First-principles data

We ran PBEsol on the band of the symmetric N-C stretch of CH3 bonded to N (one mode per cell) at the reacting site after the step O-H* + SiMe2(NMe2)2 → O-SiMe2(NMe2)* + HNMe2 on (101) surface of α-cristobalite SiO2 with 4.9 Q³ silanols/nm² (1.6 nm² cell) (remark: such values missed their lab check in r2SCAN+rVV10; the product may have lower forms) and found that its band position (harmonic approximation) is 936 cm^-1.